Task: estimate the r²SCAN+rVV10 result for CsMgPS4 (P21/m).
Answer: ⟨q_Bader⟩(Cs) 0.83 e, ⟨q_Bader⟩(Mg) 1.71 e, ⟨q_Bader⟩(P) 1.63 e and ⟨q_Bader⟩(S) -1.04 e

Q: What does DFT-r2SCAN give for orthorhombic Ba-Au-Al compound Ba2Au3Al (Pmm2, #25)?
A: The interband ε2 at 3 eV is 5.3 and the interband ε2 at 5 eV is 6.0.

Q: What does r²SCAN+U+rVV10 give for triclinic C5H18N2O21Se6V3 (P1, #1)?
A: The electron effective mass m* is 24.00 m0.

Q: What does DFT-r2SCAN give for rhombohedral sodium barium protactinium oxide (NaBa3PaO6) (R-3c, #167)?
A: The minimum Pa–O interatomic distance is 2.19 Å, the minimum Na–O interatomic distance is 2.54 Å and the minimum Ba–O interatomic distance is 2.63 Å.

Q: What does r²SCAN + spin-orbit coupling give for Cs3RbTl2H6 (P-3m1)?
A: The valence-band spin-splitting energy is 0.00 meV, the k-linear spin-splitting coefficient of the valence band is 0.00 eV Å, the spin splitting of the conduction band is 0.00 meV and the spin-splitting parameter α of the conduction band is 0.00 eV Å.

Q: What does DFT-HSE06 give for double perovskite Ca2InNbO6?
A: The calculated smallest valence-to-conduction band separation at the same k-point is 5.28 eV and the calculated SOC-corrected band gap is 5.08 eV.

Task: estimate the r²SCAN shifted to the HSE06 gap result for weberite-type La3NbO7 (Pnma, #62).
Answer: photon energy hν at the 1 per micron onset of direct absorption 4.74 eV, calculated excess of the optical onset over the energy gap 0.26 eV, photon energy hν at the 10 per micron onset of direct absorption 5.07 eV, direct absorption coefficient at 589 nm 0.00 per μm and limiting efficiency of a 0.5-micrometre-thick solar cell based on the direct absorption spectrum 0.0 %

Task: estimate the DFT-r2SCAN result for YRhCu4 (F-43m).
Answer: position of the reflectivity dip 640 nm and reflectance at the dip 54 %